At the r²SCAN level, diffusion of the pair of substitutional F and a vacancy on N sites along the Σ3 (111)[1-10] symmetric tilt grain boundary in rock-salt TiN (remark: not checked against measurements) shows a defect segregation energy with respect to bulk TiN (negative = bound) of -0.38 eV.